First-principles data

At the DFT (r2SCAN) level, Cs2HgCdF6 (space group Fm-3m) shows a nearest-neighbour bond length d(Cd–F) of 2.23 Å, a nearest-neighbour bond length d(Hg–F) of 2.30 Å and a nearest-neighbour bond length d(Cs–F) of 3.20 Å.

At the DFT (r2SCAN) level, tetragonal Cs4RhO5 (space group I4, no. 79) shows an electron effective mass of 28.00 m₀.

At the DFT (r2SCAN) level, cubic Li2AuSb (space group F-43m, no. 216) shows a bulk elastic modulus of 61 GPa.

At the r2SCAN shifted to the HSE06 gap level, cubic RbLa3F10 (space group Fm-3m, no. 225) shows a threshold energy for direct absorption of 10 per micrometer of 9.07 eV, a direct optical absorption coefficient α at λ = 589 nm of 0.00 per μm and a limiting efficiency of a 0.5-micrometre-thick solar cell based on the direct absorption spectrum of 0.0 %.

According to r2SCAN+rVV10, orthorhombic CdTlSb (space group Pnma, no. 62) has a nearest-neighbour bond length d(Cd–Sb) of 2.88 Å and a nearest-neighbour bond length d(Tl–Sb) of 3.38 Å.

According to DFT (r2SCAN), orthorhombic HoReB4 (space group Pbam, no. 55) has an elastic constant C44 of 200 GPa, an elastic constant C55 of 204 GPa and an elastic constant C66 of 229 GPa.

At the DFT (r2SCAN) level, rhombohedral Mg4PtZn2 (space group R-3m, no. 166) shows an unscreened plasma energy of the conduction electrons of 5.66 eV, a smallest eigenvalue of the unscreened plasma frequency tensor of 4.73 eV, a lowest-energy plasmon of 12.24 eV, a −ε1/ε2 at 633 nm of 0.75, a solar absorptance of an opaque sample of 27 % and a daylight transmission at 10 nm thickness of 20 %.

According to DFT (r2SCAN), monoclinic SrCa4Pd2 (space group P2_1/m, no. 11) has a Sr-4d N(EF) per eV per Sr atom of 0.50, a Ca-3d N(EF) per eV per Ca atom of 0.36 and a Pd-4d N(EF) per eV per Pd atom of 0.073.